compound, space group, case, method, remark, result
all-amorphous Al2O3-on-In3GaZn2O8 stack, -, Ga atom (bonded to 5 O at 1.85 to 2.14 Å; 3.0 Å from the defect's centre; 6.2 Å into the amorphous In3GaZn2O8 from the interface) at an O vacancy (charge +2; 6.8 Å into the amorphous In3GaZn2O8 from the interface) in a stack, r2SCAN ΔSCF on HSE06 geometries, atoms' shifts narrowly missed their lab check; one small model of the interface; includes a wider rearrangement of the stack; an unsure alignment, ΔE_B(Ga 2p) relative to the same atom in the defect-free system 0.03 eV
cubic Y2O3, Ia-3, "point defect Fe(Y), charge -1, spin 2, on the Y site with 6 O at a mean 2.28 Å, about Ci symmetry", HSE, -, total iron spin population 3.77 electrons; total oxygen spin population 0.22 electrons; total yttrium spin population 0.01 electrons
"monoclinic ZrO2(-111), initially bare, with O replaced by 2 Br at 6.8 per nm²", -, "recoil ejection of ZrBr3 from the surface, E_recoil = 2.348 eV applied to ZrBr3 as a whole along the outward surface normal, 3 Zr-Br surface bonds, Zr 2.12 Å below the topmost atom, 1.33 nm² cell, 0 K, single trajectory, desorbing fragment = kicked atoms and any ligands dragged along, minus those lost", r2SCAN molecular dynamics, "may be off, as the trajectory didn't conserve energy well", restoring force on the departing fragment at 44.04 fs 0.90 eV/Å; restoring force on the departing fragment at 95.04 fs 0.91 eV/Å; restoring force on the departing fragment at 149.04 fs 0.87 eV/Å; restoring force on the departing fragment at 218.04 fs 0.67 eV/Å; restoring force on the departing fragment at 305.03 fs 0.65 eV/Å; restoring force on the departing fragment at 416.03 fs 0.25 eV/Å
(100) LiF surface, -, "ligand transfer F* + BCl3 → Cl* + BFCl2, which hands Cl to a top Li atom (originally bonded to 5 F), cell area 1.18 nm²", HSE06-D3(BJ)//r2SCAN+rVV10, not checked against measurements, ΔE_min of the bound states found relative to the separated reactants -1.44 eV; E(separated products) − E(most strongly bound state found) 0.99 eV
gas-phase dissociative electron attachment e⁻ + ScH(iPr)2 → ScH(iPr) + iPr⁻, -, -, ωB97M-V//ωB97X-D3(BJ), not checked against measurements, thermochemical threshold at 0 K 2.95 eV
alpha-Al2O3, R-3c, "point defect Ru(i), charge +1, spin 1/2, about Ci symmetry, nucleus: O with 4 Al at 1.86 to 2.06 Å and 1 Ru at 2.23 Å, 2.23 Å from the atom with the most spin, mean of 2 alike", PBEsol on HSE06 geometries, -, isotropic ¹⁷O HFCC -107 MHz; anisotropic ¹⁷O hyperfine coupling constant b (A∥ = a + 2b) -17.6 MHz; atomic spin population (Voronoi partitioning) 0.114 electrons
gaseous W(CO)4(thf)⁺, -, cation of: tetracarbonyl(tetrahydrofuran)tungsten, ωB97M-V//ωB97X-D3(BJ), -, multiplicity of the electronic ground state 2
(01-12) InF3 surface, -, "ligand transfer F* + B(CH3)3 → CH3* + BF(CH3)2, which hands CH3 to a top In atom (originally bonded to 6 F), cell area 1.17 nm²", transition-state theory on r2SCAN+rVV10, this method missed its lab check on barriers; the products lie above the transition state, "log10 of the rate coefficient in s⁻¹ for crossing the activation barrier from the adsorbed state, 150 °C 11.8; log10 of the rate coefficient in s⁻¹ for crossing the activation barrier from the adsorbed state, 250 °C 12.0; log10 of the rate coefficient in s⁻¹ for crossing the activation barrier from the adsorbed state, 350 °C 12.2"
a-GeSe, -, "reaction Ge-Se + HF → Ge-F + H-Se of one molecule with one Ge-Se bond, scission of a representative 2.4 Å bond, with 4 Se around the attacked germanium and 2 Ge subtending 98° at the leaving selenium", PBE0-D3(BJ) on r2SCAN+rVV10 geometries, a learned potential made the glass; the highest of 2 saddles, calculated Γ-point band gap of the cell at the transition state 1.79 eV
interstitial H near the interface of SiO2 on relaxed Si0.75Ge0.25(001), -, "8.6-Å depth in Si0.75Ge0.25 relative to interface 1, 2 Si first neighbours at q = +1 versus 1 at q = -1", HSE, one site in one model, "total spin magnetization in charge state +1 0.00 μ_B; shortest interatomic distance from the H atom to a bonded neighbour, Si, charge state +1 1.593 Å; atomic charge of H in the intrinsic atomic orbital basis, charge state +1 -0.14 e"
a-LaAlO3, -, "one N2 molecule, at one cell's bottleneck, in a ring of 5 Al and 5 O atoms, centred 1.68 Å from the nearest atom of the undisturbed glass, closest contact N to O 2.39 Å", PBE0-D3(BJ) on r2SCAN+rVV10 geometries, not checked against measurements; a learned potential made the glass; bonds of the glass change, "permeation barrier (highest point on the lowest-barrier path through the glass, relative to the free gas) 2.75 eV; diffusion activation energy E_D (maximum along the most favourable pathway through the glass, measured from the most stable site) 2.09 eV"
gas-phase dissociation SbH2(OSiMe3) → SbH(OSiMe3) + H, -, -, CCSD(T)//ωB97X-D3(BJ), not checked against measurements, bond dissociation energy at 0 K 2.71 eV